Computed values

Cs2PbBrI5 in I4mm
functional: vdW-DF
remark: doubtful
density of states within about 0.2 eV of the Fermi level: 0.354 states/eV per atom

B2 TiPt in Pm-3m, at 9 GPa
functional: r²SCAN
density of states within about 0.2 eV of the Fermi level: 1.286 states/eV per atom
mean Fermi velocity: 4.191 10⁵ m/s

AlCuSe₂ in Amm2, +2% (001) biaxial strain
functional: DFT-LDA
density of states within about 0.2 eV of the Fermi level: 0.223 states/eV per atom
mean Fermi velocity: 7.990 10⁵ m/s

CoAgSnSb in Pmn21
functional: DFT-LDA
density of states within about 0.2 eV of the Fermi level: 0.681 states/eV per atom
spin polarisation near the Fermi level: -8.20 %
largest spin moment on one atom: 0.121 μB

δ-WN in P-6m2
functional: GGA-PBE
density of states within about 0.2 eV of the Fermi level: 0.515 states/eV per atom
mean Fermi velocity: 7.066 10⁵ m/s

AlLi₃ in I4/mmm
functional: GGA-PBEsol
density of states within about 0.2 eV of the Fermi level: 0.398 states/eV per atom
mean Fermi velocity: 6.643 10⁵ m/s

RuIr in P4/mmm, +2.25% biaxial strain in the (001) plane
functional: GGA-PBEsol
density of states within about 0.2 eV of the Fermi level: 0.955 states/eV per atom
mean Fermi velocity: 6.644 10⁵ m/s
energy relative to the unstrained cell: 26.63 meV/atom
mean in-plane stress, positive in tension: 13.60 GPa

Fe5Ni in Cmmm, +1.5% biaxial strain in the (001) plane, other dimensions held
functional: GGA-PBE
density of states within about 0.2 eV of the Fermi level: 0.802 states/eV per atom
spin polarisation near the Fermi level: -58.22 %
largest spin moment on one atom: 2.690 μB
energy relative to the unstrained cell: 6.172 meV/atom
mean in-plane stress, positive in tension: 5.841 GPa

B2 CoAl in Pm-3m
functional: BLYP
density of states within about 0.2 eV of the Fermi level: 0.479 states/eV per atom

ordered VS₁.₅Se₀.₅, free-standing 2D crystal
functional: GGA-PBEsol
density of states within about 0.2 eV of the Fermi level: 0.573 states/eV per atom
spin polarisation near the Fermi level: -12.45 %
largest spin moment on one atom: 0.699 μB

AuNi in C2/m
functional: GGA-PBEsol
density of states within about 0.2 eV of the Fermi level: 1.197 states/eV per atom
spin polarisation near the Fermi level: -57.33 %
largest spin moment on one atom: 0.340 μB

Al₂BeCSi in P3m1, P = 3 GPa
functional: LAK
density of states within about 0.2 eV of the Fermi level: 0.061 states/eV per atom

BInNP in Cm
functional: rev-vdW-DF2
density of states within about 0.2 eV of the Fermi level: 0.337 states/eV per atom
mean Fermi velocity: 4.814 10⁵ m/s

O₆ReW in P4/mmm, -0.75% (001) biaxial strain
functional: r²SCAN
density of states within about 0.2 eV of the Fermi level: 0.165 states/eV per atom

Y2AuAlTe5 in P3m1, +2.4% biaxial strain in the (10-10) plane
functional: rev-vdW-DF2
density of states within about 0.2 eV of the Fermi level: 0.238 states/eV per atom
energy relative to the unstrained cell: 4.847 meV/atom
mean in-plane stress, positive in tension: 1.076 GPa

AsBi₂Ga₂In in Cm, at the lattice parameters of InAl₂AsBi₂
functional: GGA-PBE
remark: doubtful
density of states within about 0.2 eV of the Fermi level: 0.093 states/eV per atom